First-principles data

ScTi₃Co₂Ni₆ (Cm, No. 8) | r²SCAN | lattice angle β of the conventional cell: 108.9 degrees | average distance d_avg from Ni to the 6 nearest atoms: 2.361 Å
CsCOF3 (P21/c) | HSE | lattice angle β of the conventional cell: 91.15 degrees